DFT results

[a learned potential, which relaxed it where DFT didn't] Ag₃Pt₂Ca₁₃ (No. 71): volume, as a learned potential alone relaxes it = 31.40 Å³ per atom, formation energy, as a learned potential alone relaxes it = -0.279 eV per atom, energy above rivals, as a learned potential alone relaxes it = 52 meV per atom